Simulation summary

Calculations on a neutral gallium vacancy defect (site 3 of 4) in In₃Ga₄AsSb₆ [Cm] (supercell size: 42 atoms) with r²SCAN yield a mean outward relaxation of the nearest neighbours around the defect of -0.226 Å and a largest host-atom relaxation distance of 0.348 Å.
With MACE-MPA-0 (machine-learned potential), we obtain for TaMnRh₆ [P4/mmm] a mean atomic volume of 14.6 Å³ per atom.
With r²SCAN+D3(BJ), we obtain for a 2D sheet of ThOI₂ [R3m] (2-layer) an EA of 4.13 eV.
With GGA-PBEsol, we obtain for Cr2RhN [R3m] (remark: without LO-TO splitting) a maximum zone-center phonon frequency (no LO-TO splitting) of 640 cm⁻¹.
With GGA-PBEsol, we obtain for the Hf₂MoSi₂ (100) surface [P4/mbm] (film 6.6 angstroms in thickness) a work function Φ of 4.18 eV.
With EAM (force field), we obtain for Ag₇Cu₃ [P4/mmm] a mean atomic volume of 15.5 Å³ per atom.
Calculations on KGeF₂I [P2₁/m] with GGA-PBEsol yield a mean atomic volume of 27.3 Å³ per atom.
Calculations on Al substituting for Cu in CuPbF6 [P-1] (1 in 4) with PBEsol+DMFT yield a maximum long-time d-shell magnetic moment in the paramagnetic phase of 0.959 Bohr magnetons and a maximum equal-time d-shell moment of 0.996 Bohr magnetons.